First-principles data

PBEsol run on 3C-SiC, Sc(C) defect, net charge +3, off-centre Sc in the optimised geometry, akin to an interstitial with an adjacent vacancy (remark: from a small supercell, whose images affect the defect strongly) finished: Sc–Si distance for the 2 nearest Si atoms among the neighbors of Sc and of its initial site = 2.33 Å, k_stretch(Sc–Si) for the 2 nearest Si neighbouring Sc or its starting site = 13.2 eV/Å², Sc–C distance for the 4 nearest C atoms among the neighbors of Sc and of its initial site = 2.44 Å, k_stretch(Sc–C) for the 4 nearest C neighbouring Sc or its starting site = 1.9 eV/Å², Sc–Si distance (3rd to 4th nearest Si among the neighbors of Sc and of its initial site) = 2.78 Å, Sc–Si stretching force constant for the 3rd to 4th nearest Si among the neighbors of Sc and of its initial site = 4.4 eV/Å²